First-principles data

| Crystal | Symmetry | Case | Functional | Remark | Result |
|---|---|---|---|---|---|
| rhombohedral ordered Mg0.25Zn0.75O | R3m, No. 160 | (11-20) slab, 6.5 Å film | DFT-PBEsol | - | mean nearest-neighbor separation 1.902 Å; film thickness (nucleus to nucleus) 4.887 Å; separation of the closest pair of atoms 1.847 Å |
| monoclinic SnGeS2Se2 | Cm, No. 8 | 2D form, 1 layer | PBE+D3(BJ) | - | mean nearest-neighbor separation 2.525 Å; separation of the outermost nuclei along the surface normal 3.209 Å; lattice parameter a 3.640 Å; unit-cell edge length b 12.54 Å |
| MnP-type PtGe | - | (100) slab, 5.8 Å film | DFT-PBE | - | mean nearest-neighbor separation 2.499 Å; film thickness (nucleus to nucleus) 4.925 Å; separation of the closest pair of atoms 2.492 Å |
| PbSnO2 | Pmma | sheet, 2 layers | r2SCAN+rVV10 | - | mean nearest-neighbor separation 2.231 Å; separation of the outermost nuclei along the surface normal 7.620 Å; mean interlayer spacing ⟨d⟩ 5.070 Å |
| rutile SnO2 | - | (100) slab, 14.5 Å film | DFT-PBE | - | mean nearest-neighbor separation 2.067 Å; film thickness (nucleus to nucleus) 14.23 Å; separation of the closest pair of atoms 2.026 Å |
| Si3H | - | 2D form, with Cl for the outermost H | DFT-PBEsol | - | mean nearest-neighbor separation 2.203 Å; separation of the outermost nuclei along the surface normal 11.20 Å; shortest interatomic distance between a substituted site and the remainder of the film 2.062 Å |
| orthorhombic HfTiN | Cmmm, No. 65 | (100) slab, 3.5 Å film | DFT-PBEsol | - | mean nearest-neighbor separation 2.091 Å; film thickness (nucleus to nucleus) 2.554 Å; separation of the closest pair of atoms 2.016 Å |
| hexagonal TaCrC2 | P-6m2, No. 187 | (11-20) slab, 5.4 Å film | DFT-PBE | doubtful | mean nearest-neighbor separation 2.005 Å; film thickness (nucleus to nucleus) 3.975 Å; separation of the closest pair of atoms 1.979 Å |
| trigonal AlB2P3 | P3m1, No. 156 | (11-20) slab, 6.8 Å film | DFT-PBE | - | mean nearest-neighbor separation 2.002 Å; film thickness (nucleus to nucleus) 6.236 Å; separation of the closest pair of atoms 1.906 Å |
| monoclinic ordered PtS0.5Te0.5 | P21/m, No. 11 | (010) slab, 3.8 Å film | DFT-PBEsol | - | mean nearest-neighbor separation 2.282 Å; film thickness (nucleus to nucleus) 1.788 Å; separation of the closest pair of atoms 2.180 Å |
| trigonal In2GaAsSb2 | P3m1, No. 156 | (11-20) slab, 6.6 Å film | DFT-r2SCAN | - | mean nearest-neighbor separation 2.650 Å; film thickness (nucleus to nucleus) 5.229 Å; separation of the closest pair of atoms 2.618 Å |
| PtNiSi2 | Pmc21 | (010) surface, 11.5 Å film | DFT (LDA) | - | mean nearest-neighbor separation 2.291 Å; film thickness (nucleus to nucleus) 10.14 Å; separation of the closest pair of atoms 2.240 Å |
| rhombohedral ordered ZnS0.25Se0.75 | R3m, No. 160 | (11-20) slab, 7.9 Å film | DFT-PBEsol | - | mean nearest-neighbor separation 2.346 Å; film thickness (nucleus to nucleus) 6.393 Å; separation of the closest pair of atoms 2.253 Å |
| CdZn4Se3Te2 | R3m | (11-20) surface, 6.2 Å film | DFT-PBEsol | - | mean nearest-neighbor separation 2.479 Å; film thickness (nucleus to nucleus) 5.124 Å; separation of the closest pair of atoms 2.383 Å |
| tetragonal Bi2OSe2 | P4/nmm, No. 129 | (100) slab, 4.0 Å film | DFT-PBEsol | - | mean nearest-neighbor separation 2.450 Å; film thickness (nucleus to nucleus) 2.505 Å; separation of the closest pair of atoms 2.093 Å |
| monoclinic Mg2ZnO3 | P21/m, No. 11 | (100) slab, 15.3 Å film | DFT (LDA) | - | mean nearest-neighbor separation 2.006 Å; film thickness (nucleus to nucleus) 14.29 Å; separation of the closest pair of atoms 1.879 Å |